First-principles data

4H-carborundum, substitutional F impurity at the C site neighboring a substitutional vanadium impurity at the Si site, 4H polytype, charge +2, spin 1, on the hexagonal site of C and the quasi-cubic site of Si, about C1 symmetry, nucleus: C with 3 Si at 1.85 to 1.86 Å and 1 V at 2.00 Å, 2.0 Å from the atom with the most spin / DFT-HSE06 / ¹³C hyperfine A-tensor eigenvalue closest to zero -13.4 MHz / principal ¹³C hyperfine coupling constant of intermediate magnitude -14.4 MHz / ¹³C hyperfine principal value Azz (largest in magnitude) -14.6 MHz / core spin-polarisation contribution to the ¹³C Fermi contact term 2.15 MHz
carbon [No. 227], substitutional Mo atom, charge +1, spin 1/2, about C2v symmetry, nucleus: C with 4 C at 1.50 to 1.56 Å, 2.63 Å from the atom with the most spin, mean of 4 alike / DFT-HSE06 / ¹³C hyperfine A-tensor eigenvalue closest to zero 23.2 MHz / principal ¹³C hyperfine coupling constant of intermediate magnitude 23.3 MHz / ¹³C hyperfine principal value Azz (largest in magnitude) 29.9 MHz / core spin-polarisation contribution to the ¹³C Fermi contact term -1.32 MHz